First-principles data

## α-cristobalite SiO2(101) with 4.9 single silanols per nm², reaction O-SiH2(NHtBu)* + N2O → O-SiH(NHtBu)(OH)* + N2 (oxidant's insertion; following O-H* + SiH2(NHtBu)2 → O-SiH2(NHtBu)* + tBuNH2; the grafted Si is bonded to one O of the surface), 1.63 nm² cell
HSE06-D3(BJ)//r2SCAN+rVV10 results
slab ε_LUMO referenced to the vacuum level (after the step, any evolved gas removed): -1.06 eV

## β-Si3N4(0001) functionalized with 6.0 NH2 and 6.0 NH per square nanometer, reaction N-H* + N-Al(NH2)2* → (N)2Al(NH2)* + NH3 (condensation; following N-H* + AlMe3 → N-AlMe2* + CH4 and then N-AlMe2* + NH3 → N-AlMe(NH2)* + CH4 and then N-AlMe(NH2)* + NH3 → N-Al(NH2)2* + CH4; the grafted Al is bonded to one N and two NH2 of the surface), 1.50 nm² cell
HSE06-D3(BJ)//r2SCAN+rVV10 results
slab ε_LUMO referenced to the vacuum level (after the step, any evolved gas removed): -0.81 eV